DFT results

| Formula | Symmetry | System | Method | Bond length d of the most stretched Cu–Cu pair at a tensile strain of 0% [angstrom] | Bond length d of the most stretched Cu–Cu pair at a tensile strain of 1% [angstrom] | Bond length d of the most stretched Cu–Cu pair at a tensile strain of 2.5% [angstrom] | Bond length d of the most stretched Cu–Cu pair at a tensile strain of 5% [angstrom] | Bond length d of the most stretched Cu–Cu pair at a tensile strain of 6.2% [angstrom] | Bond length d of the most stretched Cu–Cu pair at a tensile strain of 7.5% [angstrom] |
|---|---|---|---|---|---|---|---|---|---|
| Cu | Fm-3m | ordered alloy with Ir on 1 of 16 Cu sites, neutral Cu15Ir cell of symmetry Im-3m, in tension along [110], other stresses relaxed | DFT (r2SCAN) | 2.518 | 2.550 | 2.599 | 2.683 | 2.725 | 2.767 |